First-principles data

Formula	Symmetry	Case	Functional	Remark	Result	observed
Sn3Ge3Si2	P3m1	-	SevenNet-0 (machine-learned potential)	-	lowest optical phonon at the zone centre (negative if imaginary) 31.78 cm⁻¹	-
zinc sulfate (ZnSO₄)	F4̄3m	-	PET-OMat-S (machine-learned potential)	-	lowest optical phonon at the zone centre (negative if imaginary) -123.3 cm⁻¹	-
fluorite cadmium fluoride	-	fixed CaF₂ cell	r²SCAN+D3(BJ)	doubtful	lowest optical phonon at the zone centre (negative if imaginary) 219.1 cm⁻¹	-
Al₃Au	Pm3̄m	-	PBEsol	-	lowest optical phonon at the zone centre (negative if imaginary) 71.31 cm⁻¹	-
BaMgTi₂O₆	R3m	-	r²SCAN	-	lowest optical phonon at the zone centre (negative if imaginary) -169.6 cm⁻¹	-
Y₂GeHfO₇	Cm	-	PBE	-	lowest optical phonon at the zone centre (negative if imaginary) 98.16 cm⁻¹	-
CGeSi14	P-4m2	-	GFN1-xTB (tight binding)	-	lowest optical phonon at the zone centre (negative if imaginary) 95.19 cm⁻¹	-
Na2CO3	C2/m	+0.75% biaxial strain in the (001) plane	PBE	-	lowest optical phonon at the zone centre (negative if imaginary) -82.26 cm⁻¹; mean electronic relative permittivity 2.322; long-wavelength refractive index (mean over directions) 1.524	unstrained Na2CO3 (C2/m): refractive index = 1.535 (powder)